First-principles data

[DFT-PBEsol] amorphous SiO2 slab bearing 4.1 OH per square nanometer of surface, band of the Si-O stretch of OH bonded to Si (mixed with the bend of OH bonded to Si; the highest in wavenumber of 3 such; one mode per cell) at the reacting site after the step O-H* + HfCl4 → O-HfCl3* + HCl, computational cell 1.5 nm² in area (remark: not checked against measurements; one small patch, and a learned potential made the glass; the product may have lower forms): infrared intensity (per cell, field normal to the surface) = 32 km/mol